crystal; symmetry; functional; remark; mixing enthalpy with respect to P4/mmm CdSnSe₂ and P4/mmm GeSnSe₂ [meV per atom]
monoclinic CdGe₂Sn₃Se₆; C2/m, no. 12; PET-OMAD-S (machine-learned potential); doubtful: the cell and its end members may not have kept one structure; 0.004